chalcopyrite MgSiP2 by r²SCAN+rVV10 => bulk modulus 80 GPa
Ba2PrGaS5 (Fmmm) by r2SCAN meta-GGA => density 4.68 g/cm³, energy above competing phases 32 meV/atom